{"formula": "amorphous HfO₂ after 0.8 per nm² O-to-2 Br replacements on the bare surface", "case": "recoil ejection of Hf from the surface, kick along the outward normal to the Hf atom, which has 5 Hf-O and 1 Hf-Br bonds to the surface and lies 1.65 Å below the highest atom, 1.19 nm² cell at 0 K, one trajectory after a recoil of 19.2 eV, the departing fragment being the kicked atoms with any ligands that hung on them, less any that have broken away", "xc": "r2SCAN molecular dynamics", "remark": "a learned potential made the glass", "kinetic energy associated with the fragment's normal velocity at 109.49 fs [eV]": 2.58, "kinetic energy associated with the fragment's normal velocity at 145.04 fs [eV]": 1.47, "kinetic energy associated with the fragment's normal velocity at 184.38 fs [eV]": 1.90, "kinetic energy associated with the fragment's normal velocity at 212.8 fs [eV]": 2.99, "kinetic energy associated with the fragment's normal velocity at 244.82 fs [eV]": 1.88, "kinetic energy associated with the fragment's normal velocity at 286.74 fs [eV]": 0.71}
{"formula": "a single Co adatom on Ir(110)", "xc": "transition-state theory on PBEsol", "remark": "the same calculation in r2SCAN+rVV10 missed its lab check on barriers", "site-to-site jump frequency per path along the second-easiest direction at 25 °C [s⁻¹]": 4.8e-12, "site-to-site jump frequency per path along the second-easiest direction at 100 °C [s⁻¹]": 2.7e-07, "site-to-site jump frequency per path along the second-easiest direction at 250 °C [s⁻¹]": 0.072, "site-to-site jump frequency per path along the second-easiest direction at 400 °C [s⁻¹]": 72}
{"formula": "O vacancy in the near-interface region of SiO₂ on polar-face 4H-SiC", "case": "3.5 Å into the amorphous SiO2 from interface 1, the Si face, (0001), of 4H-SiC against SiO2, total charge 0, reaction: Si-Si + a free H atom → Si• + H-Si, or a bridge of H", "xc": "r2SCAN+rVV10", "remark": "one path at one site in one model; the products have a lower arrangement; not checked against measurements", "EFS relative to neutral site + free H atom [eV]": -1.83}
{"formula": "gaseous Sb(vinyl)Cl2", "case": "name: dichloro(vinyl)antimony", "xc": "binary-encounter-Bethe (BEB) theory on G0W0 levels//ωB97X-D3(BJ)", "remark": "not checked against measurements", "Maxwellian-averaged ionization rate coefficient at an electron temperature of 2 eV [m³/s]": 4.3e-16, "Maxwellian-averaged ionization rate coefficient at an electron temperature of 3 eV [m³/s]": 3.7e-15, "Maxwellian-averaged ionization rate coefficient at an electron temperature of 5 eV [m³/s]": 2.5e-14, "Maxwellian-averaged ionization rate coefficient at an electron temperature of 10 eV [m³/s]": 1.2e-13}
{"formula": "Nb_Ir in IrAl(110) (Al/Ir-terminated, site depth 2.3 Å)", "xc": "rev-vdW-DF2", "height h of Nb above the top atoms of the bare surface [Å]": -1.84, "off-site displacement of Nb [Å]": 0.50, "nearest Nb–Ir separation [Å]": 2.52, "nearest Nb–Al separation [Å]": 2.78, "q_Bader(Nb) [e]": 0.94, "largest host-lattice atomic displacement u_max [Å]": 0.48}
{"formula": "hexagonal tantalum mononitride", "sg": "P-62m", "case": "ε polymorph, pulled along [0001] with the five other stress components held at zero", "xc": "r²SCAN", "elastic strain energy per atom under a tensile strain of 1% [meV/atom]": 2.1, "elastic strain energy per atom under a tensile strain of 2.5% [meV/atom]": 13.0, "elastic strain energy per atom under a tensile strain of 5% [meV/atom]": 49.5, "elastic strain energy per atom under a tensile strain of 7.5% [meV/atom]": 104.8, "elastic strain energy per atom under a tensile strain of 10% [meV/atom]": 175.3, "elastic strain energy per atom under a tensile strain of 12.5% [meV/atom]": 257.7}
{"formula": "interstitial Cl in amorphous Ga-Zn oxide (Ga:Zn = 5:1)", "xc": "HISS", "remark": "a learned potential made the glass; not checked against measurements; a lower hop is often missed; one hop doesn't show how mobile it is", "standard deviation across sites of the lowest single-hop activation energy of Cl, charge -1 [eV]": 0.53}
{"formula": "clean Si₀.₂₅Ge₀.₇₅(001)(2×1)", "case": "band of the Si-P stretch of PH2 bonded to Si (mixed with the motion of the slab's own bonds; one mode per cell) at the reacting site after the step PH3(g) → PH2* + H* (at the two atoms of one dimer (bare Si and bare Si)), simulation cell of 2.5 nm²", "xc": "r2SCAN+rVV10", "remark": "the product may have lower forms", "ω_harm [1/cm]": 463}
{"formula": "TiN(111) slab capped by a complete layer of NH in place of the next N plane", "case": "Si atom (in C4H12NSi; bonded to 2 H and N, and to N of the surface) of the adsorbed product of the step N-H* + SiH2(NEt2)2 → N-SiH2(NEt2)* + HNEt2, at a coverage of 1.08/nm²", "xc": "r2SCAN on r2SCAN+rVV10 geometries", "remark": "an idealized termination; the product may have lower forms", "Bader effective charge of silicon in the ground state [e]": 2.86}
{"formula": "[Ce(C₇H₄O₃)(H₂O)₆]⁺ dissolved in water", "case": "square antiprismatic, doublet, ligand bound by 1 carboxyl O and 1 phenolic O; ligand, in any protonation state: salicylate", "xc": "B3LYP-D4/C-PCM with 12 explicit outer waters", "average bond distance between Ce and the ligand's phenolic O [Å]": 2.367, "average Ce–O(carboxyl) bond length [Å]": 2.393, "mean Ce–O(water) bond distance [Å]": 2.635, "number of hydrogen bonds donated to outer-sphere water molecules": 12, "number of hydrogen bonds accepted from outer-sphere water molecules": 5}
{"formula": "clean In₀.₅Ga₀.₅As(110)", "case": "F atom (in F3S, which has no bond to the surface; bonded to S; F-S 1.57 Å; one of 2 alike) of reacted SF6 (split into F3S (with no bond to the surface), F (on In), F (on As) and F (on Ga)), at a coverage of 0.69/nm²", "xc": "PBEsol ΔSCF on r2SCAN+rVV10 geometries", "remark": "its lab check passed, but had no case like this; the alloy is an ordered stand-in; other products may be lower; less sure, as electrons probably drifted into a level that the hole pulls down; a charge-transfer final state, so the main line may lie higher", "F 1s binding energy (referenced to the vacuum level of the adsorbate-free surface, calibrated to one measured line) [eV]": 692.69}
{"formula": "SiO₂ on (001) silicon", "case": "O atom (bonded to 1 C at 1.42 Å and 1 Si at 1.61 Å with an angle of 121°; bonded to the added C; 3.9 Å into the amorphous SiO2 from the interface) at an O dangling bond (backed by one Si) with added CH3 (charge 0; 4.8 Å into the amorphous SiO2 from the interface) in a stack", "xc": "HSE06", "remark": "one small model of the interface", "ground-state O partial charge from intrinsic atomic orbitals [e]": -0.68}
{"formula": "tetragonal dizirconium silicide", "sg": "I4/mcm", "case": "complex formed by an oxygen interstitial defect and a missing zirconium atom", "xc": "PBEsol + defect scattering theory", "remark": "not checked against measurements", "direction-averaged residual resistivity per atomic percent in the dilute limit [μΩ cm per at.%]": 68.1}
{"formula": "amorphous hydrogenated silicon carbonitride (a-SiCN:H) containing 21 at.% hydrogen (Si₄₆N₃₂C₂₆H₂₈ model)", "case": "reaction Si-N + HCl → Si-Cl + H-N of one molecule with one Si-N bond, at one 1.79 Å Si–N bond selected for a low-energy product, attacked Si coordinated by 1 H and 3 N, leaving N by 3 Si at 89° and 120° to that bond", "xc": "transition-state theory on r2SCAN+rVV10", "remark": "not checked against measurements; the glass is a bond-switching model; the highest of 2 saddles; no tunnelling or back reaction", "log10 of the frequency factor in s⁻¹ at 25 °C, zero-point term included": 13.2, "log10 of the frequency factor in s⁻¹ at 400 °C, zero-point term included": 12.8, "log10 of the frequency factor in s⁻¹ at 900 °C, zero-point term included": 12.7}
{"formula": "rhombohedral LaAlO3", "sg": "R-3c", "case": "Ni on Al's site, net spin 1 μB at charge 0 and 2 μB at charge -1", "xc": "DD-r2SCAN", "remark": "such barriers missed their lab check, and real ones can be far lower", "classical electron capture barrier at charge 0 from the configuration coordinate diagram [eV]": 1.66, "Eb (Marcus), electron capture, q = 0 [eV]": 2.11, "hole capture barrier from Marcus theory (initial charge state -1) [eV]": 0.04}
{"formula": "OH-terminated α-cristobalite SiO₂(101) with 4.9 single Si-OH groups per nm²", "case": "band of the O-H stretch of hydrogen-bonded OH bonded to Si (the lower in wavenumber of 2 such; one mode per cell) at the reacting site before the step Zr-O-H* + HfCl4 → Zr-O-HfCl3* + HCl (earlier: ZrCl4 binds at O-H and loses Cl as HCl, then H2O replaces the grafted group's Cl with OH, releasing HCl (three times)), simulation cell of 1.6 nm²", "xc": "r2SCAN+rVV10", "remark": "not checked against measurements", "infrared intensity I⊥ (per cell, field perpendicular to the surface plane) [km/mol]": 95}
{"formula": "CH₃ on CH₃-precovered (6.6 nm⁻²) Al/Co-terminated CoAl(110)", "case": "A = 0.91 nm²", "xc": "RPBE//rev-vdW-DF2", "remark": "the same calculation in rev-vdW-DF2 missed its lab check on clean surfaces", "surface binding energy of the adsorbate, Eb (negative if bound) [eV]": -0.70, "ΔE_ads relative to the clean surface (positive = weaker adsorption) [eV]": 0.99}
{"formula": "AlP:Se (F-43m, [Se] = 1.5×10²¹ cm⁻³, 6.25% of the P sublattice)", "case": "periodic dopants in charge state q = 0, undoped lattice parameters from r2SCAN, w/o SOC", "xc": "LAK on r2SCAN geometries", "remark": "not checked against measurements", "conduction band edge shift ΔEc on doping (lowest split level) [eV]": -0.272, "fraction of conduction-band-edge spectral weight in the lowest of the split levels [%]": 33, "doping-induced shift of the second-lowest level of the split conduction band edge [eV]": 0.028, "spectral weight (split conduction band edge, 2nd-lowest level) [%]": 67}
{"formula": "CHOH adsorbed on Ru(10-15) precovered with 1.8 (Cp) per nm²", "case": "1.69 nm² cell", "xc": "r2SCAN+rVV10//rev-vdW-DF2", "remark": "the same calculation in rev-vdW-DF2 missed its lab check on clean surfaces; the clean surface's cell may differ in width", "ΔE_ads relative to the clean surface (positive = weaker adsorption) [eV]": -0.05}
{"formula": "a-InZnO (In:Zn = 5:1)", "case": "O atom (bonded to 3 In and 1 Zn; to 3 In without the defect; 3.69 Å from the defect) at interstitial H (charge -1; as a hydroxyl; nearest metals Zn at 2.3 Å, Zn at 2.6 Å, In at 2.7 Å, In at 2.7 Å and In at 3.0 Å)", "xc": "HSE06 on r2SCAN geometries", "remark": "such values missed their lab check; a learned potential made the glass; it may ionize in a larger cell; metals trap two of the electrons, and in HSE06 such forms are almost never as stable as charge +1; includes a lasting rearrangement of the glass", "¹⁷O QCC (C_Q) [MHz]": 4.40}
{"formula": "amorphous In-Ga-Zn oxide (In:Ga:Zn = 1:2:1)", "case": "O atom (bonded to 1 In, 1 Ga and 1 Zn; to 1 In and 2 Ga without the defect; 3.70 Å from the defect) at interstitial H (charge -1; as a hydroxyl; nearest metals Zn at 2.3 Å, Ga at 2.6 Å, In at 2.7 Å, In at 2.7 Å and In at 2.8 Å)", "xc": "LAK on r2SCAN geometries", "remark": "such values missed their lab check; a learned potential made the glass; metals trap two of the electrons, and in HSE06 such forms are almost never as stable as charge +1; includes a lasting rearrangement of the glass", "¹⁷O QCC (C_Q) [MHz]": 5.12}
{"formula": "clean aluminum (111) surface", "case": "ordered monolayer of the thiol C12H10S (R-SH → RS* + ½ H2, R = biphenyl-4-yl), molecular coverage 3.63 nm⁻², 1 per periodic cell", "xc": "optB88-vdW on rev-vdW-DF2 geometries", "remark": "not checked against measurements; a thicker slab binds a little more weakly", "monolayer formation energy per molecule from the uncoated substrate and the vapor (negative values favorable) [eV]": -2.12}
{"formula": "polar orthorhombic (Pca21) HfO2 with S on 1.56% of the anion sites", "case": "stress-free, Hf32O63S cell", "xc": "PBEsol", "remark": "not checked against measurements", "mean electronic dielectric constant": 5.25}
{"formula": "an O vacancy with added NH near the interface of amorphous SiO2 on amorphous InGaZnO4 (model 2)", "case": "1.7 Å into the amorphous SiO2 from interface 1", "xc": "TASK", "remark": "one site in one model; one charge is only metastable; the passivant doesn't stay bonded at the defect; includes a wider rearrangement of the stack; its rebonding leaves an atom further out short of a bond; the same calculation in HSE06 missed its lab check", "trap energy ET − EV for the +4/+3 transition, with respect to the a-InGaZnO₄ valence band [eV]": -1.27}